Simulation summary

At the HSE06 ΔSCF on r²SCAN+rVV10 geometries level, an O atom (in C5H7O2; bonded to C, and to Ga of the surface; accepting an H bond from O) of reacted acetylacetone (enol) (split into C5H7O2 (on Ga) and H (on O)) on hydroxylated β-Ga₂O₃(010) surface with 5.8 terminal and 5.8 bridging OH groups per nm² (adsorption density 0.73 nm⁻²) (remark: not checked against measurements; other products may be lower) shows an O 1s binding energy shift relative to O bonded to C in gas-phase acetylacetone of -0.63 eV.
At the LAK ΔSCF on r²SCAN geometries level, an O atom (neighbours Zn at 1.92 Å (which has 4 O), Zn at 1.94 Å (5 O), In at 2.12 Å (5 O), In at 2.23 Å (6 O)) in amorphous In-Zn oxide (In:Zn = 1:3) (defect-free, quenched sample 7) (remark: not checked against measurements; a learned potential made the glass) shows an EB(O 1s) − ⟨EB(O 1s, defect-free film)⟩ of 0.17 eV.
At the HSE06 ΔSCF on r²SCAN+rVV10 geometries level, an O atom (bonded to Mo) of intact adsorbed MoOCl4 on clean (-111) face of HfO₂ in the monoclinic phase (adsorption density 0.76 nm⁻²) (remark: not checked against measurements; less sure, as electrons probably drifted into a level that the hole pulls down) shows an EB(O 1s) − EB(O 1s, O bonded to Mo in MoOCl₄ gas) of -2.26 eV.
According to LAK ΔSCF on r²SCAN geometries, an O atom (of a hydroxyl; neighbours In at 2.17 Å (which has 5 O), In at 2.25 Å (6 O), In at 2.28 Å (6 O); H at 0.995 Å; 0.99 Å from the defect) at interstitial H (charge -1; as a hydroxyl; nearest metals In at 2.6 Å, In at 2.6 Å, In at 2.7 Å, Zn at 2.9 Å and In at 2.9 Å) in In-Zn-O in the amorphous phase (In:Zn at. ratio 5:1) (remark: a learned potential made the glass; it may ionize in a larger cell; metals trap two of the electrons, and in HSE06 such forms are almost never as stable as charge +1; includes a lasting rearrangement of the glass; without the cell's charged background, about 0.2 eV higher per unit of positive charge) has an EB(O 1s) − ⟨EB(O 1s, defect-free film)⟩ of 1.76 eV.
At the HSE06 ΔSCF level, an O atom (bonded to 1 H at 1.03 Å and 3 In at 2.15 to 2.22 Å; bonded to the added H; 5.0 Å into the amorphous In2O3 from the interface) at N on O's site with added H (charge +6; 4.6 Å into the amorphous In2O3 from the interface) in a stack of amorphous HfO2 on amorphous In2O3 (remark: atoms' shifts narrowly missed their lab check; one small model of the interface; includes a wider rearrangement of the stack; an unsure alignment; atoms move off their sites) shows a ΔEB(O 1s) relative to the same atom in the defect-free system of 1.64 eV.
According to r²SCAN ΔSCF, a H–Sc defect pair (Hᵢ–Sc_Hf) in HfZrO₄ in Pc, monoclinic (polar orthorhombic phase, Hf and Zr in alternate (001) planes, charge -2, atom: O with 2 Zr at 2.10 to 2.40 Å, 1 Sc at 2.14 Å, 1 Hf at 2.22 Å and 3 O at 2.49 to 2.55 Å, 2.1 Å from the defect) (remark: such values missed their lab check) has an O 1s binding energy shift with respect to the corresponding site in the pristine bulk of -0.56 eV, an O 1s core-level binding energy shift relative to the average over O sites in the perfect crystal of -0.78 eV, an O 1s BE shift due to initial-state effects, relative to the same lattice site in the pristine bulk of -0.40 eV and a screening contribution to the O 1s binding-energy shift with respect to the corresponding site in the pristine crystal of -0.16 eV.
According to HSE06 ΔSCF, an O atom (bonded to 2 Si at 1.60 to 1.62 Å with an angle of 159°; 3.9 Å from the defect's centre; 1.9 Å into the amorphous SiO2 from the interface) at a Si dangling bond (backed by three Si, a centre of the Pb family) (charge -1; 0.6 Å into the Si from the interface) in a stack of SiO2 on Si(111) (model 2) (remark: atoms' shifts narrowly missed their lab check; one small model of the interface) has a ΔEB(O 1s) relative to the same atom in the defect-free system of -0.50 eV.
According to HSE06 ΔSCF, an O atom (bonded to 3 Al at 1.75 to 1.95 Å; 2.4 Å from the defect's centre; 4.5 Å into the amorphous Al2O3 from the other interface) at interstitial H (charge -1; 4.7 Å into the amorphous Al2O3 from the interface) in a stack of amorphous HfO2 on amorphous Al2O3 (remark: atoms' shifts narrowly missed their lab check; one small model of the interface) has a ΔEB(O 1s) relative to the same atom in the defect-free system of 0.15 eV.
At the r²SCAN ΔSCF level, an O atom (neighbours Ga at 1.87 Å (which has 4 O), Ga at 1.87 Å (4 O), Ga at 2.07 Å (3 O); 3.14 Å from the defect) at an O vacancy (charge 0; the missing O was bonded to 3 Ga; nearest metals Ga at 1.4 Å, Ga at 1.5 Å, Ga at 2.8 Å, Ga at 3.4 Å and Ga at 3.6 Å) in amorphous Ga-Zn oxide (Ga:Zn = 2:1) (remark: not checked against measurements; a learned potential made the glass; includes a lasting rearrangement of the glass) shows an EB(O 1s) − ⟨EB(O 1s, defect-free film)⟩ of -0.06 eV.
According to HSE06 ΔSCF on r²SCAN geometries, an O atom (neighbours Ga at 1.89 Å (which has 5 O), In at 2.06 Å (5 O), In at 2.20 Å (5 O); 2.24 Å from the defect) at an O vacancy holding one H (charge -1; as H on metal; the missing O was bonded to 2 In and 1 Ga; nearest metals Ga at 1.9 Å, In at 2.3 Å, In at 2.3 Å, In at 3.3 Å and In at 3.5 Å) in amorphous In-Ga-Zn oxide (In:Ga:Zn = 3:2:1) (remark: not checked against measurements; a learned potential made the glass; it may ionize in a larger cell; metals trap two of the electrons, and in HSE06 such forms are almost never as stable as charge +1; without the cell's charged background, about 0.2 eV higher per unit of positive charge) has an EB(O 1s) − ⟨EB(O 1s, defect-free film)⟩ of -0.47 eV.
According to HSE06 ΔSCF on r²SCAN geometries, an O atom (of a hydroxyl; neighbours Ga at 1.95 Å (which has 5 O), Ga at 2.06 Å (5 O), In at 2.39 Å (6 O); H at 0.973 Å; 0.97 Å from the defect) at interstitial H (charge +1; as a hydroxyl; nearest metals Ga at 2.3 Å, Ga at 2.4 Å, In at 2.8 Å, Ga at 3.0 Å and Ga at 3.0 Å) in In-Ga-O in the amorphous phase (In:Ga at. ratio 1:2) (remark: a learned potential made the glass; without the cell's charged background, about 0.2 eV higher per unit of positive charge) has an EB(O 1s) − ⟨EB(O 1s, defect-free film)⟩ of 1.66 eV.
At the HSE06 ΔSCF on r²SCAN geometries level, an O atom (neighbours Zn at 1.96 Å (which has 4 O), Zn at 2.00 Å (4 O), Zn at 2.05 Å (4 O), Zn at 2.19 Å (4 O), In at 2.60 Å (6 O)) in a-InGaZnO (In:Ga:Zn = 1:3:6) (non-defective cell, melt-quench realization 5) (remark: not checked against measurements; a learned potential made the glass) shows an EB(O 1s) − ⟨EB(O 1s, defect-free film)⟩ of 0.13 eV.
According to HSE06 ΔSCF on r²SCAN+rVV10 geometries, an O atom (in CH3AlClO3; bonded to O and C; accepting an H bond from O) of the adsorbed product of the step O-AlMeCl* + O3 → O-AlCl(CH2-OOOH)* (earlier: AlMe2Cl monomer binds at O-H and loses Me as CH4) on hydroxylated alpha-phase Al₂O₃ (0001) with 15.3 × 10¹⁴ bridging OH groups per cm² (adsorption density 0.73 nm⁻²) (remark: not checked against measurements; the product may have lower forms) has an O 1s core-level shift with respect to O bound to another O in gaseous O₃ of -4.15 eV.
According to PBEsol ΔSCF on r²SCAN+rVV10 geometries, an O atom (bonded to H and O; donating an H bond to O) of intact adsorbed H2O2 on hydroxylated anatase TiO2(001), with 4.7 terminal OH per nm² (coverage 0.78 per nm²) (remark: not checked against measurements; the real surface's full reconstruction is left out; less sure, as electrons probably drifted into a level that the hole pulls down) has an O 1s core-level shift with respect to O bound to H and another O in gaseous H₂O₂ of -1.74 eV.
According to r²SCAN ΔSCF on HSE06+D3(BJ) geometries, an O atom (bonded to 3 Hf at 2.02 to 2.11 Å; 2.7 Å from the defect's centre; 4.5 Å into the amorphous HfO2 from the other interface) at interstitial H (charge +1; 6.7 Å into the amorphous HfO2 from the interface) in a stack of amorphous HfO₂/monolayer WSe₂ stack (remark: atoms' shifts narrowly missed their lab check; one small model of the interface; includes a wider rearrangement of the stack) has a ΔEB(O 1s) relative to the same atom in the defect-free system of 0.51 eV.
According to HSE06 ΔSCF on r²SCAN geometries, an O atom (neighbours In at 2.01 Å (which has 4 O), In at 2.14 Å (5 O), In at 2.24 Å (6 O); 2.52 Å from the defect) at an O vacancy (charge 0; the missing O was bonded to 2 In and 1 Ga; nearest metals In at 1.6 Å, Ga at 1.7 Å, In at 2.2 Å, In at 3.1 Å and Zn at 3.5 Å) in a-InGaZnO (In:Ga:Zn = 3:1:1) (remark: not checked against measurements; a learned potential made the glass) has an EB(O 1s) − ⟨EB(O 1s, defect-free film)⟩ of 0.02 eV.